r2SCAN+U gives KNiO2 in C2/m a bulk modulus B0 of 41 GPa. DFT-HSE06 gives Na2MgCd3Al2Te8 in P-4 a calculated Eg of 2.22 eV. DFT-r2SCAN gives the Sr2Si5N8(110) surface in Cc a surface energy γ of 1.67 J/m^2. DFT-r2SCAN predicts that the Ti3Se4(21-30) surface in P63/m has an E_vac − EF of 4.74 eV. r2SCAN+U gives Ag2Ni3(TeO6)(TeO3) in P1 a crystallographic density Dx of 6.55 g/cc. r2SCAN+rVV10 predicts that MgGa2Te4 in Pc has a crystallographic density Dx of 5.01 g/cc, an E_hull (compound itself excluded from the hull) of 5 meV atom⁻¹ and a cohesive energy Ec of 3.12 eV atom⁻¹. Boltzmann equation in r2SCAN+rVV10 predicts that Cu2TiSe3 in C222 (temperature: 300) has an average κL at room temperature (BTE, r2SCAN) of 1.48 W/(m K), a lowest directional κL at room temperature (r2SCAN, phonon BTE) of 0.77 W/(m K), a κph anisotropy ratio (max/min, 300 K, r2SCAN-BTE) of 2.62, a mean relative phonon linewidth at room temperature (BTE, r2SCAN) of 5.29 % and a relative coherence contribution to the lattice thermal conductivity at room temperature (BTE, r2SCAN) of 8.82 %. DFT-r2SCAN predicts that ScZrN2 in P42/mmc has a ρ(300 K) for 8 nm × 8 nm wire (r2SCAN, SOC-corrected where applicable) of 20.6 micro-ohm cm, a τ_Drude (300 K, r2SCAN, SOC-corrected where applicable) of 10.2 fs, a phonon contribution to the resistivity at 77 K from Ziman's formula with the r2SCAN functional and any spin-orbit coupling (SOC) correction of 0.62 micro-ohm cm, a r2SCAN plasma energy including any spin-orbit correction of 6.29 eV, a phonon-limited (1/ρ)(dρ/dT) at room temperature of 0.485 % per K and a r2SCAN electrical resistivity anisotropy ratio (max/min, including any SOC correction) of 1.22. rev-vdW-DF2 gives rhombohedral Sb in R-3m an E_form of 0.00 eV atom⁻¹. Experimentally, Sb (amorphous, IV, explosive) has a formation enthalpy of 2.54 kcal/mol (298 K, relative to crystalline Sb III). B3LYP gives Pb2HfO4 in Pbam an electronic part of the relative permittivity (εel) of 4.57, a lowest optical phonon frequency at Γ of 41 cm^-1 and a highest phonon frequency at Γ with the non-analytical term correction of 643 cm^-1. the Boltzmann equation for a metal (on r2SCAN's electron-phonon coupling, with PBEsol's spin-orbit correction) predicts that La2AsTe in R-3m (spin-orbit: if heavy) has a phonon contribution to the electrical resistivity at room temperature of 28.76 micro-ohm cm, a minimum over directions of the phonon-limited resistivity ρ at room temperature (r2SCAN, with SOC correction if any) of 26.23 micro-ohm cm, a r2SCAN electrical resistivity anisotropy ratio (max/min, including any SOC correction) of 1.36, a conduction-electron mean free path at room temperature calculated with r2SCAN plus any correction for spin-orbit interaction of 8.3 nm, a τ_Drude (300 K, r2SCAN, SOC-corrected where applicable) of 13.5 fs and a ρ(300 K) for 8 nm × 8 nm wire (r2SCAN, SOC-corrected where applicable) of 52.2 micro-ohm cm. DFT-PBEsol gives TiO2 in C2/m a crystallographic density Dx of 3.43 g/cc and an E_hull (compound itself excluded from the hull) of 44 meV atom⁻¹. Experiment gives TiO2 (phase not stated) a density of 4.23 g/cm³ (fully dense).